Formula & System & Theory & Remark & Result \\
\hline
clean (111) face of CoSi2 exposing a Si-Co-Si triple layer & reaction HfCl4 → HfCl3* + Cl* at a full inhibitor layer of butanethiol (bound by BuSH → C4H9S* + H*; 3.6 per nm²), less one molecule per cell,, 1.10 nm² periodic slab, gas held at 10 Pa & transition-state theory on r2SCAN+rVV10 & not checked against measurements; from a constrained structure, not a true saddle; the top may be a constrained point on the way into the layer; with estimated vibrations & Arrhenius activation energy of the surface reaction starting from the adsorbed state at 250 °C 0.19 eV; log10 of the prefactor of the reaction from the adsorbed state in s⁻¹ at 250 °C 13.0; log10 of the surface reaction rate constant relative to the adsorbed state, k in s⁻¹, T = 250 °C 11.2; decadic logarithm of the reverse reaction rate constant, k in s⁻¹, at 250 °C 8.5; log₁₀ of the forward reaction rate per surface site (s⁻¹) at 250 °C, back reaction ignored 3.8 \\
NH2/H-terminated Si(100)-(2×1) (one of each per dimer, all NH2 on the same side of the dimer row) & reaction Ru(dmbd)(CO)3 → Ru(dmbd)(CO)2* + CO (Ru(dmbd)(CO)3 = tricarbonyl(2,3-dimethylbutadiene)ruthenium), 1.18 nm² periodic slab, gas held at 10 Pa & transition-state theory on optB88-vdW//r2SCAN+rVV10 & r2SCAN+rVV10 missed its lab check on sticking probabilities & Arrhenius activation energy of the surface reaction starting from the adsorbed state at 250 °C 1.53 eV; log10 of the surface reaction rate constant relative to the adsorbed state, k in s⁻¹, T = 250 °C -1.6; decadic logarithm of the reverse reaction rate constant, k in s⁻¹, at 250 °C 8.4; log10 of the reactive uptake coefficient at 250 °C -13.1 \\
bare W(110) surface & reaction [C2H3O2]* + Hf(MeCp)2Me2 → Me* + [C2H3O2]Hf(MeCp)2Me* (Hf(MeCp)2Me2 = dimethylbis(methylcyclopentadienyl)hafnium) at a full inhibitor layer of acetic acid (bound by AcOH → C2H3O2* + ½ H2; 7.4 per nm²), less one molecule per cell,, in-plane cell area 1.48 nm² & rev-vdW-DF2//r2SCAN+rVV10 & not checked against measurements; from a constrained structure, not a true saddle; its electronic state is in doubt & activation energy from the adsorbed state 4.60 eV \\
bare Pt(111) surface & reaction [C4H7O]* + Ru(tmm)(CO)3 → [C4H7O]Ru(tmm)(CO)2* + CO (Ru(tmm)(CO)3 = tricarbonyl(trimethylenemethane)ruthenium) at a full inhibitor layer of butanal (bound by butanal → C4H7O* + ½ H2; 5.4 per nm²), in-plane cell area 1.67 nm² & optB88-vdW//r2SCAN+rVV10 & not checked against measurements; from a constrained structure, not a true saddle; the reference layer relaxed to a lower form & transition-state energy relative to the separated reactants 3.87 eV; activation energy from the adsorbed state 4.40 eV \\